crystal; space group; system; theory; remark; result
Pt3Sn4; C2/m; -; optB88-vdW; -; calculated bandgap energy 0.00 eV
Co4NiPd(11-20); P-6m2; thickness t = 7.6 Å; DFT (r2SCAN); -; E_vac − E_F 4.45 eV
At2Pb; C2/m; I on the At site (I_At), sublattice concentration 1/24; optB88-vdW; doubtful: it includes the strain energy of another functional's geometry; energy of substitution -0.40 eV
AsBi3S6; Cmc2_1; Sb on the S site (Sb_S) (next to 1 As and 3 Bi), sublattice concentration 1/24; hybrid DFT (HSE06); -; energy of substitution 1.55 eV
Y3PtPd2Sn3; P31m; neutral Pt-on-Pd antisite, 27-atom cell, from the pure elements; DFT (PBEsol); -; energy of formation -0.49 eV
Ti3Ni4As4; I-42m; -; GW (G0W0@PBEsol); -; "calculated maximum gap around the Fermi energy 0.969 eV; calculated HOMO-LUMO energy gap ΔE_HL 0.969 eV"
Ba4BiOSb(100); I4mm; thickness t = 5.2 Å; DFT (r2SCAN); -; calculated bandgap energy 0.93 eV
BaCdOPo; P63mc; (11-20) surface, 11.1 Å film; hybrid DFT (HSE06); -; calculated direct gap E_g,dir 2.199 eV